| Compound | Symmetry | Functional | Formation energy [eV per atom] |
|---|---|---|---|
| NiCuNbTa | P4mm | PET-OMat-S (machine-learned potential) | -0.04 |
| AlCuZn₂ | Cmmm | r²SCAN | -0.01 |
| In₂ZnCu | P6₃/mmc | HSE | 0.07 |
| SnGeHfO₆ | P312 | optB88-vdW | -2.41 |